Simulation summary

PBE predicts that the (11-20) surface plane of NbMoN2 [P6_3/mmc] (5.8 Å thick layer) has an average DOS within approximately ±0.2 eV of the Fermi level of 0.922 states/eV per atom. PBE predicts that Al substituting for Co in V3Co [Pm-3n] (1 in 8) has an average DOS within approximately ±0.4 eV of the Fermi level of 1.071 states/eV per atom.